Computed values

Formula, Method, Remark, Result
Nb_1 on Pd(100), r2SCAN+rVV10, "this method missed its lab check on barriers; the adatom is metastable, as it's lower once it enters or rearranges the surface; the slab's magnetism may be an artefact", Ea for hopping along the fast-diffusion direction 1.816 eV; adatom–substrate atom exchange barrier 0.245 eV
a single Ti adatom on Ag(111) under 3% of biaxial tension, PBEsol, not checked against measurements, Ea for hopping along the fast-diffusion direction 0.028 eV